DFT results

kinetic Monte Carlo on the mean of r2SCAN and BEEF-vdW gives O on W(110) exposed to 100 L O$_2$ at 350 K an oxygen coverage θ$_O$ of 0.98 ML.

r2SCAN (our DFT code) predicts that a Σ19(331) grain boundary in Co with F for its roomy atom has an area-specific resistance (ASR) of 1.542 fΩ m².

PET-MAD (a learned potential) gives the Si⁰–Si¹⁺–SiH$_2$ diffusion pathway of S, with SiH$_2$ on the O site, in Si(111)/SiO$_2$ interface model E (entry 20: Si–Si distance 2.30 Å, Si–O–Si angle 127°) a reaction energy ΔE for the diffusion step of -0.649 eV and an energy barrier for the hop of 1.49 eV.

PET-MAD (a learned potential) predicts that the W Σ3(112) GB with interstitial P (site 1) and substitutional Cl (large-volume site) in a 2× supercell has a segregation energy normalised per defect of -1.08 eV and an excess volume of 1.40 Å.

HSE06 + spin-orbit coupling predicts that Ga for Ge in plane 5 (site 3, with 1 Ge and 3 Si as neighbours) at a contact of amorphous Ti0.33(Si,Ge)0.67 on Si0.5Ge0.5, sample 4 has an E$_{seg}$ relative to the bulk of -0.467 eV and a change in electron Schottky barrier height of 1.01 eV.

DFT (r2SCAN) predicts that the Sn_Si defect at film site 3 of Si/a-Ti$_{0.50}$Si$_{0.50}$ interface sample 23 (coordination environment: 5 Ti, 2 Si) has a ΔV on dopant incorporation of 4.16 Å³, a residual energy (dopant removed) of 0.00025 eV and a residual volume change after dopant removal (absolute value) of 0.12 Å³.

r2SCAN (CP2K, on a learned potential's structure) gives Ge hopping along O-Si⁴⁺-O in amorphous SiO2 with an oxygen vacancy (around 9: Si-O-Si 118° and 126°) a reaction energy ΔE for the diffusion step of -1.07 eV and an energy barrier for the hop of 0 eV.

r2SCAN (our DFT code, free layers: 2, k points: 12, layers: 4) gives oxygen adsorbed on Ag(111) strained by +6.5% an O adsorption energy at 1/4 ML coverage of -0.865 eV and a ΔWF at 1/4 ML coverage of 1 eV.

CCSD(T) at the basis limit predicts that the CF$_2$-loss channel of (H$_3$C)$_3$Si–CF$_3$ has an energy barrier of 1.706 eV and an energy of products relative to reactants of 0.726 eV.

PET-MAD (a learned potential) predicts that the Si(0)→Si(2+)→O diffusion step of O (Si(001)/SiO$_2$ interface, model A, entry 30, r(Si-Si) = 2.39 Å, θ(Si-O-Si) = 141°, ε = +3.0%) has a reaction energy ΔE for the diffusion step of 5.09 eV and an energy barrier for the hop of 5.22 eV.

DFT (r2SCAN) gives a Σ19(116) Cu grain boundary with C at interstitial sites 1 and 3 and at the loose substitutional site in a 2-fold supercell a segregation energy normalised per defect of -0.823 eV, an excess volume of 0.533 Å and an area-specific resistance (ASR) of 0.4568 fΩ m².

r2SCAN (our DFT code, unrelaxed) gives substitutional Sb on Si site 4 (2 Ti and 3 Si neighbors) in layer 2 of the a-Ti$_{0.50}$Si$_{0.50}$/Si interface (sample 23) an E$_{seg}$ relative to the bulk of -1.72 eV and a change in electron Schottky barrier height of -0.252 eV.

PET-MAD (a learned potential) gives oxygen adsorbed on Cu(111) strained by +5.58% an O adsorption energy at 1/4 ML coverage of -2.97 eV, an energy of adsorption of additional oxygen from 1/4 up to 1/2 monolayer coverage of -1.87 eV, an adsorption energy of oxygen on increasing the coverage from 1/2 to 1 ML of -0.171 eV and a wavenumber of the perpendicular mode of adsorbed O at 1/4 ML of 401 cm⁻¹.

PET-MAD (a learned potential) predicts that a Ru (11-24) grain boundary with F at interstitial site 1 and B at interstitial site 2 has a segregation energy normalised per defect of -1.61 eV, an E$_{GB}$ of 0.1 J m-2 and an excess volume of 0.679 Å.

PET-MAD (a learned potential) predicts that Pb hopping along O-Si⁴⁺-O at a Si(110)/SiO2 interface, model A (around 20: Si-O-Si 139° and 135°) at -0.1% strain has a ΔE$_f$ referenced to the same atom in the Si crystal of 5.06 eV and an energy barrier for the hop of 0.48 eV.

a tunnelling model on r2SCAN (VASP, relaxed, spin orbit: False) gives In for Si in plane 1 (site 1, with 1 Hf and 4 Si as neighbours) at a contact of amorphous Hf0.50Si0.50 on Si, sample 4 a log₁₀[ρ$_c$/(Ω cm²)] of -8.71.

HSE06 (VASP, on relaxed structures) predicts that B migration in the +1 charge state along Si³⁺–O–Si³⁺ at the Si(110)/SiO$_2$ interface (model E, across site 21, Si–O–Si angle 139°) has a reaction energy ΔE for the diffusion step of -0.154 eV and an energy barrier for the hop of 1.56 eV.

r2SCAN (VASP, relaxed, spin orbit: False) predicts that the In-for-Si substitution in layer 4 of a-Ni$_{0.50}$(Si,Ge)0.50/Si$_{0.5}$Ge$_{0.5}$ interface sample 3 (site 2, NN: 2 Ge + 2 Si) has an E$_{seg}$ relative to the bulk of -0.354 eV, a change in electron Schottky barrier height of 0.285 eV and a ΔV on dopant incorporation of 8.15 Å³.

PET-MAD (a learned potential) predicts that O hopping along Si⁰-Si³⁺-SiH2(for O) at a Si(111)/SiO2 interface, model E (entry 33: Si-Si 2.43 Å, Si-O-Si 131°) has a reaction energy ΔE for the diffusion step of 0.443 eV and an energy barrier for the hop of 3.40 eV.

PET-MAD (a learned potential) predicts that a (10-14) ruthenium grain boundary (form 2) with both the spacious and the compressed lattice site vacant has a segregation energy normalised per defect of -1.97 eV, an E$_{GB}$ of 1.91 J m-2 and an excess volume of 0.221 Å.

ωB97M-V (Psi4) predicts that H2(HO)Si-OH has a Si-O bond energy of 5.632 eV and a ΔE for the reaction with one F atom of -1.175 eV.

r2SCAN (VASP, relaxed) gives B for Si in plane 5 (site 4, with 4 Si as neighbours) at a contact of amorphous Ti0.50Si0.50 on Si, sample 1 an E$_{seg}$ relative to the bulk of -0.468 eV, a change in electron Schottky barrier height of 0.839 eV and a ΔV on dopant incorporation of -12.0 Å³.

r2SCAN (VASP, relaxed) predicts that tin in place of germanium at site 5, coordinated to 3 Ti and 2 Si, inside the amorphous Ti$_{0.33}$(Si,Ge)0.67 layer contacting the Si$_{0.5}$Ge$_{0.5}$ substrate (sample 3) has an E$_{seg}$ relative to the bulk of -0.319 eV, a change in electron Schottky barrier height of -0.0739 eV and a ΔV on dopant incorporation of 2.86 Å³.

r2SCAN (VASP, on a learned potential's structure, coarse mesh) predicts that a Σ = 5 (310) coincidence-site-lattice boundary in W with S occupying interstitial void 1 in a 2-fold cell has a segregation energy normalised per defect of -3.38 eV.